- monoclinic hafnium dioxide, complex of W on the Hf site and Sr on the Hf site (WHf–SrHf), charge -1, spin 1/2, about C1 symmetry, nucleus: O with 1 W at 1.91 Å, 1 Hf at 2.07 Å and 1 Sr at 2.46 Å, 1.91 Å from the atom with the most spin: hybrid DFT (HSE06) (remark: the sign means little, as η is near 1) electric quadrupole interaction constant eQV_zz/h of O-17 -3.30 MHz, asymmetry parameter of the electric-field-gradient (EFG) tensor 0.94
- Nb(110) with 0.8×10¹⁴ cm⁻² F adsorbed on the terrace, etch step *NbF4 + *F → NbF5(g) (the Nb is an adatom, and takes F from the terrace), 1.23 nm² cell: transition-state theory on rev-vdW-DF2//r2SCAN+rVV10 (remark: not checked against measurements; a higher saddle may lie on the way; the products lie above the transition state) log10(k/s⁻¹) for barrier crossing at 25 °C 0.3, log10(k/s⁻¹) for barrier crossing at 250 °C 5.6, log10(k/s⁻¹) for barrier crossing at 600 °C 8.4
- AlH2(N(CH3)2) adsorbed on Al/Cu-terminated η2-CuAl(001) (axes b < c < a): rev-vdW-DF2 (remark: this method missed its lab check on binding energies) G_ads (harmonic), 10 Pa, 200 °C -1.16 eV, G_ads (harmonic), 10 Pa, 300 °C -0.87 eV, G_ads (harmonic), 10 Pa, 400 °C -0.59 eV
- orthorhombic Hf0.5Zr0.5O2(100)/amorphous SiO2 stack, O atom (bonded to 1 H at 0.98 Å, 1 Si at 1.82 Å and 1 Hf at 2.20 Å; bonded to the added H; 0.6 Å into the amorphous SiO2 from the interface) at an O vacancy with added H (charge +3; 1.4 Å into the amorphous SiO2 from the interface) in a stack: r2SCAN ΔSCF on HSE06 geometries (remark: atoms' shifts narrowly missed their lab check; one small model of the interface; the alloy is an ordered stand-in; includes a wider rearrangement of the stack; atoms move off their sites; the passivant doesn't stay bonded at the defect) O 1s BE shift vs. the same atom without the defect 2.12 eV
- CH3CH2OH* → CH3CH2O* + H* on Mo(110) precovered with 4.5 N(CH3)2/nm², 1.12 nm² cell: optB88-vdW//rev-vdW-DF2 (remark: the same calculation in rev-vdW-DF2 missed its lab check on clean surfaces' barriers; the layer rearranges into a higher form than its reference, and a lower one may exist; any barrier to entering the layer is left out) Ea,app (from the gas-phase reactant) -0.17 eV
- a Ge dangling bond (backed by two Ge and one O) near the interface of SiO2 on Ge(001), 0.6 Å into the Ge from interface 1: hybrid DFT (HSE06) (remark: one site in one model; this method failed its lab check on Si and SiC) CTL (+1/-1) depth below the Ge CBM 0.58 eV, (+1/-1) charge transition level above the VBM of amorphous SiO2 3.47 eV, energy from the +1/-1 transition level up to the amorphous SiO2 CBM 4.00 eV
- vanadium aluminium carbide [P6_3/mmc], Mg on the vanadium site (Mg_V): RPBE on r2SCAN geometries (remark: not checked against measurements) defect formation energy of dissolved Mg, chemical potentials fixed by bulk Mg and bulk V 2.08 eV
- process Nb(CF3)Cl4(g) + e⁻ → Nb(CF3)Cl3(g) + Cl⁺(g) + 2e⁻: r2SCAN-D4//ωB97X-D3(BJ) (remark: not checked against measurements) thermochemical onset at 0 K 16.36 eV
- amorphous Ga-Zn mixed oxide with a molar Ga-to-Zn ratio of 2:1, O atom (bonded to 1 Ga and 2 Zn; 2.89 Å from the defect) at an O vacancy (charge +2; the missing O was bonded to 3 Ga; nearest metals Ga at 2.7 Å, Ga at 2.7 Å, Ga at 3.3 Å, Zn at 3.3 Å and Ga at 3.3 Å): HSE06 on r2SCAN geometries (remark: such values missed their lab check; a learned potential made the glass) NQCC C_Q for ¹⁷O 4.84 MHz
- Ge4Se3S [P-1], interstitial Pd, an ordered alloy: hybrid DFT (HSE06) (remark: a lower state may be missing; less sure for a partly filled d or f shell; a charge may not be stable; this method missed its lab check) charge-state transition level (2+/+) referenced to the VBM 0.23 eV, charge-state transition level (2+/+) under the CBM 1.24 eV, charge-state transition level (+/0) referenced to the VBM 0.33 eV, donor ionization energy (+/0) 1.14 eV
- the aqueous cleavage of the Si-N bond of Si(CH3)(NH2)2-NHSiH3 (a cluster model of SiCN) by F⁻ with NH4⁺, 3 further explicit waters, etchant at 1 mol/L, its parts already together, associative path: ωB97M-V/SMD//B3LYP-D4 (remark: this method missed its lab check) electronic energy of the adduct (third intermediate) referenced to the infinitely separated reactants -42.3 kJ mol⁻¹, electronic energy ΔE of transition state 4 (Si–N bond rupture) referenced to the free reactants -41.8 kJ mol⁻¹, electronic energy change from the isolated reactants to the product complex -104.6 kJ mol⁻¹
- platinum dialuminide [Fm-3m], V_Pt–Br complex: DFT (r2SCAN) (remark: not checked against measurements; the lowest interstitial has a host atom off its site, which may take a high barrier to reach; in the undisturbed crystal it would dissolve less, bind to vacancies much more strongly and perhaps move faster) log₁₀ cv for 50% Br trapping at 100 °C (cv in vacancies per host atom) -32.7, log₁₀ cv for 50% Br trapping at 400 °C (cv in vacancies per host atom) -18.1, log₁₀ cv for 50% Br trapping at 800 °C (cv in vacancies per host atom) -11.3
- Si–Si bond cleavage by water in the Si cluster model SiH(SiH3)2-SiH3 in the aqueous phase, 6 further explicit waters, in pure water, associative path: r2SCAN-D4/SMD//B3LYP-D4 (remark: this method missed its lab check; the change with temperature is unreliable) log10 of the per-bond transition state theory rate in s⁻¹ at 80 °C in pure H2O -8.4, log10 of the per-bond transition state theory rate in s⁻¹ at 160 °C in pure H2O -6.2
- gaseous LaF2, name: lanthanum difluoride: binary-encounter-Bethe (BEB) theory on G0W0 levels//ωB97X-D3(BJ) (remark: not checked against measurements) total ionization cross section at an incident electron energy of 8 eV 0.968 Å², total ionization cross section at an incident electron energy of 10 eV 1.69 Å², total ionization cross section at an incident electron energy of 12 eV 2.21 Å², total ionization cross section at an incident electron energy of 15 eV 2.99 Å², total ionization cross section at an incident electron energy of 20 eV 4.43 Å², total ionization cross section at an incident electron energy of 30 eV 6.20 Å²
- 3C-carborundum, complex of the C vacancy and Al on the Si site (VC–AlSi), in its lowest form at each charge: hybrid DFT (HSE06) (remark: not checked against measurements) (+1/0) charge transition level above the VBM at -1.5% hydrostatic volume change 2.087 eV, (+1/0) charge transition level above the VBM at +1.5% hydrostatic volume change 2.098 eV, thermodynamic transition level +1/0 above the valence band edge for -2% biaxial strain on (001), in the most stable defect orientation 1.797 eV, thermodynamic transition level +1/0 above the valence band edge for +2% biaxial strain on (001), in the most stable defect orientation 1.874 eV, (+1/0) charge transition level above the VBM at -1% strain under uniaxial stress along [110], most favorable defect orientation 1.963 eV, (+1/0) charge transition level above the VBM at +1% strain under uniaxial stress along [110], most favorable defect orientation 1.993 eV
- SiH2Cl adsorbed on Co/Si-terminated CoSi(100) precovered with 3.4 CO per nm², 1.17 nm² cell: optB88-vdW//rev-vdW-DF2 (remark: the same calculation in rev-vdW-DF2 missed its lab check on clean surfaces) E_f [SiH4(g)/HCl(g)/H2(g) reference] -2.19 eV, shift in adsorption energy vs. the clean surface (positive if weaker) -0.07 eV